Simulation summary

Compound & Symmetry & System & Method & Remark & Result & experiment \\
\hline
tetragonal LuNi$_2$B$_2$C (lutetium nickel borocarbide) & I4/mmm, tetragonal & (100)-oriented surface, 3.4 Å thick film & MS2 & - & electronic density of states near the Fermi level (within about 0.2 eV) 0.475 states/eV per atom & - \\
rhombohedral B$_2$NP & R3m, rhombohedral & Ge-for-B substitution (Ge$_{\mathrm{B}}$) (next to 1 N), 1-in-14 replacement & DFT (PBEsol) & - & unit-cell edge length a 2.935 Å; c-axis lattice parameter 14.72 Å; mean nearest-neighbor distance d$_{NN}$ of the dopant site 1.875 Å; relative variation of the volume per atom 5.028 % & - \\
face-centered cubic gold & - & - & PET-OMat-S (machine-learned potential) & - & incompressibility 131 GPa & bulk modulus = 173 GPa (fcc) \\
cubic ordered In$_{0.25}$Ga$_{0.75}$Sb & P$\bar{4}$3m, cubic & neutral antisite Sb on the Ga sublattice (Sb$_{\mathrm{Ga}}$), calculated in a cell of 32 atoms & DFT (r2SCAN) & - & mean outward relaxation of the nearest neighbours around the defect 0.264 Å; maximum host-atom displacement 0.269 Å & - \\
RhTe2 & Pa-3 & neutral Te vacancy, 24-atom cell & DFT (PBEsol) & - & electronic density of states near the Fermi level (within about 0.4 eV) 0.588 states/eV per atom & - \\
orthorhombic AlNbO$_4$ (aluminum orthoniobate) & Pnc2, orthorhombic & - & HSEsol & - & calculated min. direct gap 4.863 eV & - \\
trigonal SrSi$_2$ (strontium disilicide) & P$\bar{3}$m1, trigonal & - & DFT (PBEsol) & - & minimum optical phonon frequency ω$_{min}$ at the Γ point (imaginary modes negative) 156.5 1/cm & - \\
trigonal In$_3$AsSb$_2$ & P3m1, trigonal & neutral Sb-site vacancy (V$_{\mathrm{Sb}}$) (site 1 of 2), calculated in a cell of 24 atoms & DFT (PBEsol) & - & mean outward relaxation of the nearest neighbours around the defect -0.245 Å; maximum host-atom displacement 0.452 Å & - \\
tetragonal WNi$_4$(110) surface & I4/m, tetragonal & 4.0 Å thick film & vdW-DF & - & electronic density of states near the Fermi level (within about 0.2 eV) 1.202 states/eV per atom & - \\
NiAs-type chromium monoantimonide & - & - & DFT (PBE) & - & unit-cell edge length a 4.016 Å; c-axis lattice parameter 5.860 Å; calculated density 7.051 g/cm3; average nearest-neighbor distance 2.743 Å; shortest interatomic distance 2.743 Å & a = 4.127, c = 5.451 Å (NiAs type, 298 K), density = 7.11 g/cm³ \\
monoclinic AlSe (aluminium monoselenide) & C2/m, monoclinic & 2D slab, 2-layer & DFT (r2SCAN) & - & electron affinity (EA) 3.42 eV & - \\
tetragonal RuIrGeSi(110) surface & P4mm, tetragonal & 10.3 Å thick film & DFT (PBEsol) & - & electron work function 4.93 eV & - \\
monoclinic ordered W$_{0.5}$Mo$_{0.5}$O$_3$ & Pm, monoclinic & 2D slab, 1-layer slab & HSE06@PBE & - & calculated band-gap energy 2.75 eV & - \\
pyrite iridium disulphide & - & Sb-for-Ir substitution (Sb$_{\mathrm{Ir}}$), 25% Sb doping & optB88-vdW & - & electronic density of states near the Fermi level (within about 0.4 eV) 0.576 states/eV per atom & - \\
tetragonal Ni$_3$IrGe$_2$Si$_2$ & I4mm, tetragonal & - & DFT (PBE) & - & unit-cell edge length a 4.632 Å; c-axis lattice parameter 9.808 Å & - \\
trigonal ZrTiTaN$_3$ & P3m1, trigonal & W-for-Ta substitution (W$_{\mathrm{Ta}}$), 1-in-4 replacement & vdW-DF-C09 & - & electronic density of states near the Fermi level (within about 0.4 eV) 0.363 states/eV per atom & - \\
HfPtS2Se2 & Pm & sheet, 2 layers & rev-vdW-DF2 & doubtful: the gap is so narrow that the bands may be inverted & electron effective mass m* 0.48 m0 & - \\
trigonal BaAg$_2$S$_2$(11$\bar{2}$0) surface & P$\bar{3}$m1, trigonal & 4.3 Å thick film & DFT (PBEsol) & - & calculated band-gap energy 1.30 eV & - \\
monoclinic ordered PdSe$_{1.5}$S$_{0.5}$ & Pc, monoclinic & As-for-Se substitution (As$_{\mathrm{Se}}$) (site 2 of 3), 16.7% As doping & rev-vdW-DF2 & - & unit-cell edge length a 6.117 Å; unit cell dimension b 6.174 Å; c-axis lattice parameter 6.115 Å; average distance from the dopant site to its 3 nearest neighbors 2.492 Å & - \\
tetragonal ordered Cd$_{0.6}$Hg$_{0.4}$Te(100) surface & I$\bar{4}$m2, tetragonal & 9.2 Å thick film & DFT (PBEsol) & - & average nearest-neighbor distance 2.772 Å; height difference between the highest and lowest nuclei in the film 7.468 Å; shortest interatomic distance 2.761 Å & - \\
MoS$_2$ (moly disulfide) & - & 2D slab & PW91 & - & electron affinity (EA) 4.38 eV & - \\
Mn2ZrSnO6 & R3 & - & DFT (PBE) & not the ground state & electron effective mass m* 0.36 m0 & - \\
tetragonal BaCoNiAs$_2$(100) surface & I$\bar{4}$m2, tetragonal & 4.0 Å thick film & DFT (PBE) & - & electronic density of states near the Fermi level (within about 0.2 eV) 0.737 states/eV per atom; DOS spin polarization near E$_F$ -42.29 %; largest local spin magnetic moment μ$_{spin}$ 0.923 μB & - \\
GaAlB2N4 & P3m1 & - & PET-MAD-S 1.6 (machine-learned potential) & - & volume per atom 8.4 Å³/atom & - \\